The recoil ejection of I from the surface of Si(111), with one H on each top Si atom, then modified (H replaced by I: 0.9 per nm²) (kick along the outward normal to the I atom, which has 1 I-Si bond to the surface and is outermost, 1.15 nm² cell at 0 K) was studied in PBEsol on r2SCAN geometries (remark: the same calculation in r2SCAN missed its lab check on differences between elements' cohesive energies), where its unrelaxed removal energy of neutral I (all atoms fixed) equals 3.34 eV. The recoil ejection of HfF from the surface of fluorinated m-HfO₂(001) with a bridging-F coverage of 7.6 nm⁻², subsequently modified by exchanging O for 2 F at 0.9 nm⁻² (kick along the outward normal to the group HfF as a whole with ligands that it shared with its neighbours, which has 5 Hf-O, 1 Hf-F and 1 F-Hf bonds to the surface and whose Hf lies 2.23 Å below the highest atom, 1.06 nm² cell at 0 K) was studied in RPBE on r2SCAN geometries (remark: not checked against measurements), where its ΔE for removal of neutral HfF to infinity (all atoms frozen) equals 18.85 eV. The recoil ejection of F from the surface of F/Al(111) at a coverage of 29.0 atoms/nm² (kick along the outward normal to the F atom, which has 2 F-Al bonds to the surface and is outermost, 0.83 nm² cell at 0 K) was studied in r2SCAN (remark: this method missed its lab check on differences between elements' cohesive energies), where its unrelaxed removal energy of neutral F (all atoms fixed) equals 7.96 eV. Within RPBE on r2SCAN geometries, the recoil ejection of MoF from the surface of F/Mo(100) at a coverage of 2.5 atoms/nm² (kick along the outward normal to the group MoF as a whole with ligands that it shared with its neighbours, which has 9 Mo-Mo and 1 F-Mo bonds to the surface and whose Mo lies 1.67 Å below the highest atom, 0.79 nm² cell at 0 K) (remark: the same calculation in r2SCAN missed its lab check on differences between elements' cohesive energies) is found to have a ΔE for removal of neutral MoF to infinity (all atoms frozen) of 6.78 eV. The recoil ejection of SiHO from the surface of Si₀.₅Ge₀.₅ (100) (2×1) dimer-reconstructed surface, one H per dimer atom, with 0.8 extra O/nm² (kick along the outward normal to the group SiHO as a whole with ligands that it shared with its neighbours, which has 1 Si-Si, 1 Si-Ge and 1 O-Si bonds to the surface and whose Si lies 1.38 Å below the highest atom, 1.22 nm² cell at 0 K) was studied in HSE06 on r2SCAN geometries (remark: not checked against measurements), where its ΔE for removal of neutral SiHO to infinity (all atoms frozen) equals 7.53 eV. Within HSE06 on r2SCAN geometries, the recoil ejection of O from the surface of m-ZrO₂(001) (bare, reconstructed) (kick along the outward normal to the O atom, which has 3 O-Zr bonds to the surface and lies 1.62 Å below the highest atom, 1.07 nm² cell at 0 K) (remark: not checked against measurements) is found to have an unrelaxed removal energy of neutral O (all atoms fixed) of 9.26 eV. The recoil ejection of TiF from the surface of initially bare TiN(100), then modified (added F: 8.4 per nm²) (kick along the outward normal to the group TiF as a whole, which has 5 Ti-N bonds to the surface and whose Ti lies 1.77 Å below the highest atom, 0.71 nm² cell at 0 K) was studied in r2SCAN+rVV10 on r2SCAN geometries (remark: not checked against measurements), where its ΔE for removal of neutral TiF to infinity (all atoms frozen) equals 8.63 eV. Within HSE06 on r2SCAN geometries, the recoil ejection of InBr from the surface of initially bare amorphous InGaZnO4, then modified (O replaced by 2 Br: 3.4 per nm²) (kick along the outward normal to the group InBr as a whole, which has 3 In-O and 2 In-Br bonds to the surface and whose In lies 1.86 Å below the highest atom, 1.16 nm² cell at 0 K) (remark: not checked against measurements; a learned potential made the glass) is found to have a ΔE for removal of neutral InBr to infinity (all atoms frozen) of 6.70 eV. Within PBEsol on r2SCAN geometries, the recoil ejection of Mo from the surface of monolayer of MoS2 (kick along the outward normal to the Mo atom, which has 6 Mo-S bonds to the surface and lies 1.56 Å below the highest atom, 1.40 nm² cell at 0 K) (remark: not checked against measurements) is found to have an unrelaxed removal energy of neutral Mo (all atoms fixed) of 15.32 eV.